Task: estimate the DD-r2SCAN result for Au on Zr's site in monoclinic ZrO2 (P21/c) (net spin 0 μB at charge +1 and 1 μB at charge 0) (remark: one charge is never the lowest (negative U); one vibration describes it poorly; such values missed their lab check).
Answer: effective phonon energy at charge +1, +1/0 configuration coordinate 87 meV, SHR in charge state 0, from the geometry of charge state +1 88 and effective phonon energy at charge 0, +1/0 configuration coordinate 30 meV

Q: What does r2SCAN meta-GGA give for the (Si_Ga–V_In) defect complex in IGZO (P2/m) (ordered cation arrangement, at the In site with 6 O nearest neighbours, mean distance 2.19 Å, net magnetization 2 μB in charge state 0 and 1 μB in charge state -1) (remark: one charge is never the lowest (negative U); the same atoms are lower as another defect; such values missed their lab check)?
A: The effective phonon energy at charge 0, 0/-1 configuration coordinate is 22 meV, the reorganisation energy λ for q = -1, starting at the q = 0 equilibrium geometry is 0.42 eV, the SHR in charge state -1, from the geometry of charge state 0 is 10, the effective phonon energy at charge -1, 0/-1 configuration coordinate is 25 meV and the emission bandwidth at 0 K for electron capture by a center of charge 0 is 0.36 eV.